DFT results

Within a mean-field microkinetic model on optB88-vdW//rev-vdW-DF2 (worse than guessing on published processes), Ir growth on Ir(111) by thermal ALD, half-cycle A: Ir(CH2CHCH2)3, half-cycle B: HCOOH (doses: 10 Pa for 2 s then 100 Pa for 10 s, with 5 s purges) (remark: this model missed its lab check; the precursor already loosens a ligand as it lands; the model has no sink for the precursor's carbon, so any that stays limits growth; unlimited, CVD-like growth from an endless supply of gas, with solid C favoured) is found to have a net Ir growth per cycle (400 °C) of 2.0 atoms/nm².